{"formula": "YHBrI", "sg": "P63mc, #186", "case": "uniaxial strain ε = +2% along [0001]", "xc": "r2SCAN+D3(BJ)", "lowest optical-branch frequency at the BZ center (negative for an imaginary mode) [1/cm]": 13.48}